Computed values

- Ta2VC3 (tantalum vanadium carbide) (space group No. 12), Immm-ordered: GGA-PBEsol D(E) averaged from about 0.4 eV below to about 0.4 eV above EF 0.446 states/eV per atom